Relaxed structures from a DFT study of an O vacancy near the interface of Al2O3 on Al0.25Ga0.75N(0001)

They can include metastable forms and reference structures, such as a clean host or a free molecule. Learned potentials proposed many of the starting structures, and made any amorphous part.

A reaction's end (Al71Ga56H6N75O78, charge +2), relaxed in r2SCAN:
286
Lattice="11.4785 0 0 -0.4415 11.47 0 -0.3357 -0.4538 23.5157" pbc="T T T"
N 3.462 0.868 0.02
N 5.54 3.169 0.022
N 2.494 3.995 0.131
N 10.915 4.785 0.143
N 7.799 5.482 0.053
N 0.772 10.071 0.062
N 0.33 1.672 0.202
N 8.696 2.391 0.155
N 4.676 6.277 0.199
N 6.885 8.584 0.179
N 6.509 0.155 0.315
N 1.702 7.068 0.289
N 9.999 7.833 0.341
N 3.913 9.312 0.256
N 9.084 10.912 0.332
Al 5.146 1.443 0.732
Ga 2.155 2.168 0.733
Ga 7.32 3.706 0.695
Ga 10.45 2.99 0.769
Ga 4.287 4.454 0.779
Ga 1.191 5.247 0.831
Ga 9.531 5.99 0.828
Ga 6.504 6.757 0.785
Ga 2.534 10.608 0.773
Ga 10.931 11.327 0.811
Al 8.257 0.711 0.888
Al 3.453 7.56 0.86
Ga 0.321 8.337 0.864
Ga 8.631 9.087 0.912
Al 5.633 9.828 0.862
N 5.157 1.387 2.671
N 2.14 2.161 2.706
N 10.502 2.96 2.716
N 7.38 3.719 2.687
N 4.3 4.481 2.73
N 6.505 6.789 2.736
N 3.381 7.547 2.742
N 5.643 9.883 2.747
N 2.536 10.658 2.729
N 8.226 0.676 2.763
N 1.223 5.294 2.775
N 9.591 6.003 2.773
N 0.377 8.294 2.801
N 8.707 9.082 2.824
N 10.936 11.362 2.753
Al 6.49 0.175 3.339
Al 3.431 0.923 3.34
Ga 5.624 3.186 3.326
Ga 0.355 1.688 3.362
Ga 8.721 2.467 3.358
Ga 2.535 3.967 3.354
Ga 10.934 4.737 3.392
Ga 7.813 5.494 3.367
Ga 4.737 6.274 3.363
Al 1.668 7.035 3.389
Ga 10.053 7.797 3.391
Ga 6.936 8.571 3.41
Ga 3.855 9.352 3.354
Ga 0.794 10.103 3.403
Ga 9.151 10.884 3.394
N 6.526 0.172 5.238
N 3.411 0.89 5.259
N 0.321 1.717 5.324
N 8.79 2.472 5.316
N 5.649 3.211 5.284
N 2.549 3.973 5.309
N 7.815 5.539 5.321
N 4.797 6.307 5.322
N 1.668 7.026 5.289
N 10.041 7.829 5.344
N 3.843 9.375 5.305
N 0.831 10.114 5.35
N 9.179 10.832 5.347
N 10.932 4.7 5.354
N 6.995 8.555 5.36
Ga 8.293 0.674 5.915
Ga 5.186 1.424 5.896
Ga 2.111 2.189 5.947
Ga 7.423 3.726 5.915
Ga 4.325 4.5 5.901
Ga 9.612 6.018 5.928
Al 6.535 6.802 5.911
Ga 3.431 7.572 5.926
Ga 0.354 8.316 5.947
Al 8.744 9.08 5.928
Ga 5.638 9.862 5.905
Al 2.558 10.623 5.922
Ga -0.08 -0.091 5.955
Al 10.512 2.954 5.952
Ga 1.228 5.247 5.961
N 5.196 1.444 7.849
N 6.555 6.809 7.802
N 8.786 9.095 7.83
N 2.592 10.601 7.825
N -0.026 -0.056 7.918
N 8.315 0.703 7.874
N 2.097 2.232 7.938
N 10.525 2.906 7.873
N 7.467 3.697 7.872
N 4.293 4.49 7.853
N 9.641 6.006 7.881
N 3.448 7.615 7.889
N 0.375 8.302 7.907
N 5.608 9.872 7.853
N 1.272 5.218 7.95
Ga 5.664 3.232 8.434
Ga 4.784 6.296 8.414
Ga 6.989 8.625 8.422
Ga 6.538 0.184 8.481
Ga 3.438 0.913 8.486
Al 0.368 1.687 8.516
Al 8.772 2.441 8.457
Al 2.597 3.977 8.5
Ga 10.935 4.72 8.521
Ga 7.856 5.52 8.455
Ga 1.7 7.035 8.532
Ga 10.084 7.788 8.507
Al 3.886 9.376 8.464
Ga 0.838 10.087 8.529
Ga 9.223 10.889 8.481
N 8.812 2.455 10.349
N 4.807 6.279 10.341
N 6.519 0.2 10.44
N 5.667 3.269 10.383
N 2.688 3.996 10.447
N 7.822 5.541 10.413
N 6.99 8.724 10.358
N 3.902 9.419 10.363
N 9.267 10.901 10.436
N 3.444 0.879 10.465
N 0.37 1.687 10.469
N 10.899 4.7 10.527
N 1.727 7 10.54
N 10.102 7.751 10.48
N 0.896 10.038 10.508
Ga 7.466 3.714 10.927
Ga 6.536 6.9 10.939
Ga 5.205 1.501 10.995
Ga 2.165 2.201 10.992
Al 10.501 2.905 11.004
Al 4.454 4.559 10.983
Ga 1.249 5.184 10.998
Ga 3.539 7.609 10.953
Ga 8.802 9.13 10.963
Al 5.638 9.923 10.99
Ga -0.005 -0.163 11.136
Ga 8.318 0.675 11.073
Ga 9.524 6.013 11.148
Al 2.607 10.598 11.102
Ga 0.39 8.251 11.155
H 8.308 0.642 12.612
O 3.982 7.547 12.74
O 6.625 7.502 12.678
O 5.372 10 12.741
O 4.924 2.022 12.839
O 10.527 2.844 12.826
O 7.517 3.435 12.803
O 4.903 4.756 12.75
O 9.203 9.014 12.809
O 1.085 4.908 12.894
O 2.64 10.817 12.898
O 2.045 2.3 12.965
O 8.782 6.133 13.031
O -0.175 10.834 12.974
O 0.349 7.915 13.114
Al 8.167 7.8 13.505
Al 0.668 3.27 13.569
Al 5.852 3.402 13.632
H 10.644 6.313 13.639
H 10.852 5.593 13.664
Al 4.225 6.098 13.71
Al 5.368 8.4 13.685
Al 8.951 2.93 13.798
Al 3.52 2.113 13.942
Al 1.032 6.414 13.9
Al 10.709 9.336 13.877
Al 4.203 10.797 13.86
Al 1.673 -0.24 14.154
O 2.691 6.155 14.531
O 8.806 1.367 14.652
O 5.628 0.456 14.84
Al 8.962 5.775 14.825
O 7.014 8.647 14.753
O 4.289 3.456 14.872
O 9.661 4.167 14.922
O 5.267 6.843 14.858
O 4.251 9.343 14.88
O 3.206 0.668 14.971
O 9.453 7.495 15.028
O 0.518 0.864 15.057
O 6.922 3.005 15.118
O 0.766 9.739 15.102
O 9.543 10.202 15.118
Al 10.249 0.463 15.255
O 0.746 3.385 15.313
Al 7.141 1.122 15.452
O 0.565 6.079 15.685
O 7.437 5.722 15.775
Al 8.043 9.603 15.855
Al 6.52 7.312 16.044
Al -0.406 4.58 16.154
Al 2.259 6.315 16.23
Al 4.556 0.771 16.379
O 7.325 11.077 16.42
Al 7.185 4.085 16.497
Al 0.576 1.955 16.581
Al 4.17 3.85 16.61
Al 3.957 9.016 16.557
O 2.395 8.042 16.667
Al 0.948 9.174 16.744
O 10.349 1.289 16.788
O 9.82 5.725 16.916
Al 9.591 7.48 16.932
O 6.187 1.411 17.042
O 7.949 8.214 16.992
O 3.755 2.237 17.162
O 3.019 5.095 17.223
O 5.248 7.931 17.209
O 10.801 8.73 17.289
O 3.941 10.665 17.291
O 5.699 4.372 17.38
O -0.195 3.45 17.529
O 8.497 3.702 17.616
Al 7.149 0.311 17.954
O 1.485 1.33 18.018
Al 9.604 2.367 17.959
O 1.528 9.814 18.327
Al 9.037 5.264 18.596
O 8.475 1.131 18.659
Al 3.221 2.212 18.864
O 9.642 7.167 18.903
Al 4.998 7.572 18.937
Al 10.225 9.204 18.983
Al 1.486 -0.091 19.111
O 5.871 10.711 19.079
O 2.054 3.594 19.211
Al 5.755 4.544 19.237
Al 2.795 5.242 19.237
O 1.523 6.56 19.172
O 3.67 8.722 19.2
O 8.632 10.031 19.175
Al 4.051 10.561 19.225
O -0.671 10.916 19.158
O 4.505 5.919 19.263
Al 0.234 3.392 19.355
O 3.355 0.499 19.481
O 10.546 2.069 19.471
O 10.593 4.865 19.483
O 7.467 5.1 19.546
Al 1.878 8.369 19.491
Al 9.822 0.39 19.577
O 4.713 3.128 19.595
Al -0.284 6.599 19.744
Al 7.068 9.586 19.711
O 6.437 7.996 19.779
O 0.074 8.438 19.954
O 1.539 -0.382 21.016
O 6.681 2.001 21.219
O 0.491 3.547 21.222
O 2.938 5.077 21.163
O 3.935 10.496 21.182
O 9.258 0.519 21.289
O 5.723 4.691 21.337
O 2.01 8.53 21.315
O 3.314 2.182 21.44
Al 5.165 2.797 21.464
O 8.896 3.766 21.467
Al 7.546 5.036 21.536
O 10.759 6.284 21.482
O 7.197 9.658 21.478
Al 3.127 0.349 21.569
O 7.966 6.829 21.59
O 4.771 7.544 21.57
O 9.969 9.182 21.612
Al 0.433 9.488 21.64
Al 8.298 2.031 21.782
Al 2.179 3.559 21.773
Al 10.544 4.459 21.77
Al 6.574 7.982 21.756
Al 4.387 5.812 21.859
Al 3.616 8.897 21.915
Al 9.563 7.457 22.041
Al 8.701 10.386 22.034
H -0.013 1.197 22.696
H 6.206 -0.32 22.805
H 1.335 6.632 22.784

A reaction's end (Al71Ga56H6N75O78, charge +2), relaxed in r2SCAN:
286
Lattice="11.4785 0 0 -0.4415 11.47 0 -0.3357 -0.4538 23.5157" pbc="T T T"
N 3.475 0.879 0.018
N 5.557 3.177 0.018
N 2.508 4 0.133
N 7.823 5.49 0.056
N 0.787 10.08 0.067
N 0.341 1.677 0.202
N 8.706 2.396 0.15
N 10.933 4.785 0.166
N 4.695 6.285 0.193
N 6.901 8.594 0.181
N 6.519 0.161 0.313
N 1.716 7.073 0.288
N 10.017 7.84 0.349
N 3.927 9.322 0.256
N 9.099 10.919 0.331
Al 5.159 1.452 0.73
Ga 2.165 2.173 0.735
Ga 7.333 3.714 0.693
Ga 10.458 2.987 0.776
Ga 4.305 4.462 0.775
Ga 1.21 5.252 0.841
Ga 9.545 5.997 0.838
Ga 6.521 6.765 0.783
Ga 2.55 10.618 0.774
Ga 10.942 11.333 0.816
Al 8.266 0.715 0.886
Al 3.469 7.567 0.855
Ga 0.338 8.345 0.869
Ga 8.643 9.095 0.915
Al 5.646 9.835 0.864
N 5.161 1.392 2.669
N 2.143 2.164 2.705
N 10.504 2.961 2.719
N 7.385 3.723 2.683
N 4.306 4.486 2.727
N 6.51 6.794 2.733
N 3.387 7.552 2.738
N 5.648 9.887 2.747
N 2.542 10.663 2.728
N 8.229 0.679 2.76
N 1.23 5.299 2.779
N 9.597 6.008 2.779
N 0.383 8.299 2.803
N 8.711 9.087 2.825
N 10.94 11.365 2.754
Al 6.492 0.179 3.34
Al 3.435 0.928 3.34
Ga 5.628 3.189 3.324
Ga 0.358 1.691 3.362
Ga 8.721 2.47 3.358
Ga 2.541 3.969 3.354
Ga 10.938 4.74 3.391
Ga 7.815 5.497 3.365
Ga 4.742 6.279 3.36
Al 1.674 7.041 3.389
Ga 10.057 7.804 3.392
Ga 6.939 8.575 3.41
Ga 3.86 9.357 3.353
Ga 0.799 10.108 3.403
Ga 9.153 10.889 3.396
N 6.518 0.172 5.239
N 3.407 0.892 5.257
N 0.316 1.717 5.319
N 8.781 2.473 5.314
N 5.644 3.212 5.281
N 2.545 3.973 5.306
N 10.926 4.7 5.35
N 7.807 5.54 5.316
N 4.793 6.309 5.319
N 1.664 7.03 5.286
N 10.035 7.834 5.341
N 3.838 9.377 5.304
N 0.826 10.118 5.348
N 9.172 10.834 5.346
N 6.988 8.555 5.36
Ga 8.284 0.675 5.915
Ga 5.18 1.426 5.897
Ga 2.103 2.187 5.944
Al 10.503 2.951 5.945
Ga 7.416 3.729 5.916
Ga 4.321 4.501 5.897
Ga 9.604 6.021 5.918
Al 6.529 6.801 5.913
Ga 3.427 7.574 5.923
Ga 0.348 8.32 5.942
Al 8.734 9.082 5.929
Ga 5.632 9.862 5.91
Al 2.553 10.626 5.921
Ga 11.39 -0.089 5.954
Ga 1.222 5.249 5.953
N 5.18 1.445 7.85
N 4.28 4.49 7.846
N 6.542 6.803 7.804
N 8.762 9.096 7.829
N 2.58 10.601 7.823
N -0.045 -0.057 7.914
N 8.295 0.7 7.873
N 2.078 2.227 7.931
N 10.505 2.896 7.86
N 7.452 3.699 7.872
N 1.257 5.218 7.938
N 9.625 6.01 7.863
N 3.436 7.614 7.884
N 0.36 8.307 7.9
N 5.593 9.867 7.86
Ga 5.648 3.234 8.435
Ga 4.769 6.294 8.413
Ga 6.971 8.615 8.431
Ga 6.518 0.183 8.484
Ga 3.422 0.914 8.489
Al 0.348 1.684 8.516
Al 8.753 2.437 8.451
Al 2.582 3.973 8.482
Ga 10.91 4.713 8.489
Ga 7.851 5.521 8.463
Ga 1.685 7.037 8.516
Ga 10.065 7.789 8.495
Al 3.867 9.373 8.465
Ga 0.822 10.094 8.522
Ga 9.205 10.888 8.483
N 8.78 2.445 10.34
N 4.785 6.275 10.341
N 6.485 0.191 10.444
N 5.64 3.274 10.382
N 2.661 3.991 10.421
N 7.832 5.54 10.424
N 6.957 8.696 10.375
N 3.873 9.408 10.367
N 9.236 10.895 10.435
N 3.418 0.882 10.468
N 0.341 1.682 10.471
N 10.868 4.681 10.467
N 1.698 7.002 10.524
N 10.075 7.757 10.454
N 0.875 10.05 10.498
Ga 7.445 3.716 10.916
Ga 1.209 5.172 10.915
Ga 6.521 6.868 10.945
Ga 5.178 1.506 11
Ga 2.134 2.205 10.995
Al 10.464 2.901 10.996
Al 4.413 4.557 10.977
Ga 3.511 7.596 10.956
Ga 8.769 9.121 10.962
Al 5.614 9.906 10.978
Ga -0.037 -0.17 11.147
Ga 8.289 0.67 11.072
Ga 0.352 8.269 11.112
Al 2.583 10.599 11.101
Ga 9.556 6.007 11.159
H 8.26 0.646 12.609
O 6.624 7.336 12.727
O 5.371 9.913 12.729
O 4.883 2.031 12.839
O 10.459 2.845 12.817
O 7.464 3.467 12.787
O 4.778 4.75 12.753
O 0.917 4.918 12.786
O 3.91 7.499 12.767
O 9.105 9.018 12.802
O 2.634 10.807 12.903
O 2.011 2.358 12.959
O 9.06 6.146 13.05
O 0.245 7.925 13.043
O -0.211 10.793 12.977
Al 0.59 3.297 13.547
Al 8.18 7.72 13.509
Al 5.808 3.421 13.622
Al 4.05 6.046 13.747
Al 0.846 6.407 13.713
Al 5.345 8.312 13.68
Al 8.88 2.938 13.806
Al 4.214 10.745 13.832
Al 3.478 2.128 13.949
Al 10.613 9.288 13.89
Al 1.639 -0.265 14.154
O 2.422 6.135 14.549
O 8.766 1.349 14.634
O 6.964 8.565 14.745
O 5.596 0.435 14.809
Al 9.225 5.82 14.845
H -0.3 5.87 14.76
O 4.286 3.474 14.873
O 5.109 6.756 14.925
O 4.261 9.312 14.872
O 3.155 0.695 14.987
O 0.487 0.881 15.016
O 9.567 4.08 14.999
O 9.499 7.637 15.018
O 6.907 2.996 15.091
O 0.755 9.721 15.11
O 9.499 10.216 15.103
Al 10.217 0.467 15.231
O 0.744 3.43 15.288
Al 7.113 1.104 15.426
O 7.507 5.773 15.615
Al 8.008 9.567 15.817
Al 6.498 7.251 16.015
Al -0.377 4.569 16.178
Al 2.46 6.33 16.293
Al 4.539 0.764 16.356
Al 7.335 4.144 16.38
O 7.284 11.039 16.392
Al 0.565 1.937 16.556
Al 4.327 3.832 16.623
Al 4.003 9.033 16.559
O 0.803 5.898 16.748
O 2.455 8.069 16.674
O 10.344 1.248 16.782
O 9.79 5.776 16.808
Al 0.98 9.18 16.752
Al 9.581 7.535 16.942
O 6.18 1.391 17.012
O 7.93 8.207 16.991
O 3.798 2.247 17.154
O 5.269 7.926 17.212
O 5.865 4.39 17.347
O 3.272 5.124 17.254
O 10.825 8.751 17.304
O 3.95 10.67 17.289
O -0.219 3.389 17.514
O 8.545 3.734 17.616
H 0.839 5.986 17.717
Al 7.155 0.305 17.924
Al 9.622 2.364 17.94
O 1.505 1.324 17.987
O 1.55 9.813 18.345
O 8.481 1.128 18.636
Al 9.069 5.28 18.577
Al 3.236 2.228 18.836
O 9.669 7.151 18.879
Al 5.04 7.588 18.945
Al 10.263 9.232 18.989
Al 1.513 -0.078 19.108
O 5.888 10.719 19.075
O 2.067 3.609 19.17
Al 5.836 4.554 19.2
O 1.584 6.546 19.225
O 3.701 8.729 19.215
O 8.663 10.036 19.181
Al 4.07 10.573 19.225
O -0.645 10.935 19.175
Al 0.249 3.392 19.337
Al 2.899 5.213 19.262
O 4.591 5.934 19.312
O 10.661 4.897 19.404
O 3.372 0.517 19.473
O 10.548 2.078 19.477
Al 1.911 8.376 19.507
Al 9.83 0.401 19.569
O 4.723 3.183 19.563
O 7.527 5.113 19.566
Al 7.093 9.607 19.713
Al -0.272 6.607 19.776
O 6.474 8.015 19.788
O 0.095 8.428 19.957
O 1.563 -0.369 21.019
O 6.7 2.021 21.199
O 0.515 3.566 21.21
O 2.987 5.061 21.165
O 3.953 10.513 21.181
O 9.271 0.526 21.285
O 2.028 8.546 21.325
O 3.343 2.198 21.428
O 5.766 4.689 21.353
Al 5.189 2.825 21.455
O 8.932 3.77 21.47
Al 7.581 5.047 21.538
O 10.75 6.265 21.487
O 7.216 9.678 21.482
Al 3.15 0.365 21.568
O 7.984 6.845 21.599
O 4.795 7.561 21.577
O 9.993 9.188 21.614
Al 0.456 9.506 21.652
Al 8.313 2.038 21.776
Al 2.201 3.563 21.781
Al 10.57 4.446 21.812
Al 4.432 5.82 21.849
Al 6.596 7.999 21.757
Al 3.64 8.912 21.916
Al 8.724 10.396 22.034
Al 9.578 7.464 22.053
H -0.005 1.199 22.697
H 6.216 -0.316 22.803
H 1.351 6.635 22.783

A reaction's end (Al71Ga56H6N75O78, charge +2), relaxed in r2SCAN:
286
Lattice="11.4785 0 0 -0.4415 11.47 0 -0.3357 -0.4538 23.5157" pbc="T T T"
N 3.462 0.87 0.018
N 5.539 3.172 0.021
N 2.494 3.996 0.129
N 10.916 4.786 0.143
N 7.799 5.484 0.052
N 0.771 10.073 0.063
N 0.329 1.672 0.202
N 8.696 2.392 0.156
N 4.675 6.279 0.199
N 6.884 8.585 0.176
N 6.508 0.156 0.314
N 1.701 7.07 0.289
N 9.999 7.834 0.341
N 3.912 9.314 0.256
N 9.082 10.913 0.329
Al 5.145 1.445 0.732
Ga 2.154 2.169 0.733
Ga 7.319 3.708 0.695
Ga 10.45 2.99 0.77
Ga 4.287 4.456 0.779
Ga 1.191 5.248 0.831
Ga 9.531 5.991 0.828
Ga 6.503 6.758 0.784
Ga 2.534 10.61 0.774
Ga 10.928 11.328 0.812
Al 8.256 0.712 0.888
Al 3.452 7.562 0.862
Ga 0.321 8.338 0.866
Ga 8.629 9.088 0.912
Al 5.632 9.829 0.863
N 5.155 1.387 2.671
N 2.139 2.161 2.705
N 10.501 2.959 2.716
N 7.379 3.718 2.685
N 4.299 4.482 2.731
N 6.503 6.789 2.736
N 3.38 7.548 2.744
N 5.641 9.883 2.748
N 2.535 10.658 2.73
N 8.224 0.675 2.763
N 1.223 5.295 2.775
N 9.591 6.003 2.773
N 0.376 8.294 2.802
N 8.706 9.082 2.823
N 10.934 11.361 2.753
Al 6.488 0.174 3.341
Al 3.429 0.924 3.342
Ga 5.623 3.186 3.328
Ga 0.354 1.687 3.362
Ga 8.719 2.467 3.358
Ga 2.534 3.967 3.356
Ga 10.934 4.737 3.393
Ga 7.813 5.494 3.366
Ga 4.736 6.274 3.367
Al 1.667 7.036 3.392
Ga 10.052 7.798 3.393
Ga 6.934 8.571 3.412
Ga 3.854 9.352 3.358
Ga 0.792 10.102 3.405
Ga 9.15 10.883 3.396
N 6.523 0.169 5.24
N 3.408 0.889 5.261
N 0.32 1.714 5.324
N 8.787 2.47 5.315
N 5.647 3.21 5.286
N 2.547 3.973 5.31
N 7.814 5.537 5.318
N 4.796 6.306 5.328
N 1.667 7.026 5.291
N 10.04 7.828 5.345
N 3.841 9.374 5.31
N 9.178 10.83 5.348
N 10.932 4.698 5.353
N 6.993 8.552 5.362
N 0.829 10.112 5.353
Ga 8.29 0.672 5.915
Ga 5.183 1.422 5.897
Al 10.509 2.95 5.95
Ga 7.422 3.727 5.917
Ga 4.322 4.497 5.904
Ga 9.61 6.017 5.927
Al 6.537 6.798 5.914
Ga 3.429 7.571 5.933
Al 8.742 9.078 5.931
Ga 5.637 9.859 5.911
Al 2.556 10.623 5.926
Ga -0.082 -0.093 5.958
Ga 2.108 2.19 5.95
Ga 1.227 5.248 5.964
Ga 0.353 8.314 5.953
N 5.191 1.442 7.849
N 6.561 6.799 7.805
N 8.781 9.091 7.833
N 2.589 10.601 7.83
N -0.028 -0.061 7.92
N 8.311 0.698 7.873
N 2.093 2.236 7.941
N 10.521 2.898 7.867
N 7.467 3.696 7.874
N 4.288 4.486 7.857
N 9.642 6.003 7.876
N 3.445 7.612 7.901
N 0.374 8.3 7.916
N 5.605 9.866 7.861
N 1.27 5.221 7.952
Ga 5.664 3.229 8.433
Ga 4.788 6.291 8.411
Ga 6.987 8.614 8.427
Ga 6.534 0.183 8.481
Ga 3.433 0.916 8.49
Al 0.364 1.683 8.516
Al 8.769 2.435 8.454
Al 2.59 3.982 8.509
Ga 10.931 4.712 8.514
Ga 7.868 5.516 8.472
Ga 1.696 7.033 8.547
Ga 10.078 7.782 8.511
Al 3.881 9.376 8.47
Ga 0.837 10.085 8.537
Ga 9.22 10.885 8.484
N 8.804 2.442 10.345
N 4.821 6.271 10.334
N 6.509 0.196 10.44
N 5.668 3.266 10.379
N 7.856 5.532 10.434
N 6.982 8.702 10.367
N 3.897 9.42 10.375
N 9.26 10.894 10.438
N 3.433 0.889 10.468
N 0.366 1.678 10.465
N 2.673 4.012 10.466
N 10.898 4.676 10.499
N 10.091 7.745 10.474
N 0.898 10.036 10.52
N 1.724 7.003 10.575
Ga 7.469 3.71 10.926
Ga 6.556 6.873 10.95
Ga 3.555 7.599 10.946
Ga 5.196 1.504 10.997
Ga 2.151 2.212 11.001
Al 10.492 2.889 10.998
Al 4.455 4.554 10.977
Ga 1.216 5.186 11.015
Ga 8.791 9.121 10.969
Al 5.645 9.912 10.971
Ga -0.01 -0.166 11.138
Ga 8.312 0.668 11.076
Al 2.606 10.61 11.113
Ga 9.575 5.994 11.189
Ga 0.36 8.253 11.161
H 8.287 0.639 12.614
O 4.912 4.743 12.734
O 6.741 7.383 12.712
O 4.112 7.507 12.71
O 5.448 9.948 12.728
O 4.903 2.034 12.836
O 10.498 2.796 12.815
O 7.516 3.448 12.805
O 9.171 9.052 12.813
O 0.808 4.972 12.91
O 2.693 10.869 12.917
O 2.019 2.384 12.961
O -0.153 10.824 12.97
O 9.065 6.12 13.079
O 0.166 7.87 13.099
Al 8.274 7.746 13.524
Al 0.598 3.3 13.587
Al 5.847 3.402 13.626
Al 4.239 6.064 13.709
H 2.62 8.347 13.676
Al 5.472 8.345 13.68
Al 8.947 2.94 13.797
Al 4.28 10.75 13.822
Al 3.492 2.14 13.942
Al 0.958 6.451 13.867
Al 10.671 9.347 13.879
H 2.031 8.654 13.995
Al 1.662 -0.198 14.174
O 2.654 6.093 14.441
O 8.777 1.379 14.658
O 5.586 0.472 14.819
O 7.046 8.599 14.75
O 4.288 3.48 14.865
O 9.729 4.145 14.92
Al 9.094 5.782 14.88
O 5.265 6.798 14.88
O 4.357 9.329 14.878
O 3.126 0.749 15.016
O 0.47 0.902 15.021
O 6.911 3.011 15.116
O 9.488 7.537 15.054
O 0.734 9.787 15.127
O 9.524 10.219 15.12
Al 10.218 0.48 15.256
O 0.797 3.396 15.329
Al 7.11 1.125 15.444
O 0.531 6.101 15.622
O 7.492 5.725 15.742
Al 8.035 9.595 15.852
Al 6.539 7.288 16.045
Al -0.369 4.566 16.15
Al 2.256 6.316 16.151
Al 4.51 0.783 16.366
O 7.292 11.066 16.401
Al 7.188 4.104 16.476
Al 3.978 9.009 16.539
Al 0.58 1.953 16.571
Al 4.166 3.87 16.6
O 2.396 8.045 16.612
O 10.347 1.289 16.793
Al 0.952 9.184 16.751
O 9.84 5.733 16.884
O 6.16 1.403 17.028
Al 9.596 7.495 16.953
O 7.947 8.215 17.006
O 3.756 2.265 17.171
O 3.003 5.12 17.186
O 5.258 7.923 17.205
O 10.807 8.74 17.306
O 3.92 10.661 17.27
O 5.704 4.397 17.365
O -0.191 3.448 17.527
O 8.498 3.715 17.601
Al 7.131 0.309 17.938
O 1.482 1.325 18.009
Al 9.595 2.371 17.951
O 1.531 9.811 18.335
O 8.461 1.13 18.642
Al 9.04 5.264 18.588
Al 3.234 2.225 18.871
O 9.641 7.152 18.891
Al 4.997 7.57 18.93
Al 10.231 9.224 18.991
Al 1.489 -0.085 19.111
O 5.861 10.704 19.064
O 2.057 3.603 19.199
Al 5.758 4.55 19.227
Al 2.787 5.254 19.226
O 1.517 6.567 19.171
O 3.665 8.716 19.19
O 8.632 10.034 19.174
Al 4.041 10.556 19.21
O -0.671 10.93 19.166
Al 0.234 3.391 19.349
O 4.499 5.916 19.251
O 3.356 0.503 19.472
O 10.53 2.078 19.468
O 10.597 4.866 19.47
O 7.471 5.101 19.541
Al 1.874 8.37 19.497
Al 9.811 0.398 19.57
O 4.726 3.132 19.594
Al -0.287 6.598 19.742
Al 7.064 9.586 19.703
O 6.434 7.995 19.778
O 0.067 8.438 19.959
O 1.541 -0.38 21.015
O 6.683 2.004 21.22
O 0.492 3.547 21.215
O 2.936 5.082 21.158
O 3.931 10.494 21.174
O 9.253 0.522 21.284
O 5.723 4.698 21.336
O 2.007 8.532 21.317
O 3.314 2.186 21.429
Al 5.169 2.803 21.462
O 8.897 3.769 21.466
Al 7.547 5.039 21.535
O 10.753 6.282 21.478
O 7.193 9.661 21.471
Al 3.13 0.35 21.567
O 7.965 6.833 21.587
O 4.767 7.546 21.568
O 9.965 9.186 21.611
Al 0.432 9.492 21.644
Al 8.298 2.034 21.784
Al 2.18 3.563 21.771
Al 10.545 4.457 21.772
Al 6.571 7.984 21.752
Al 4.384 5.815 21.859
Al 3.615 8.899 21.915
Al 9.562 7.459 22.041
Al 8.696 10.389 22.03
H -0.014 1.197 22.696
H 6.205 -0.319 22.805
H 1.336 6.634 22.784
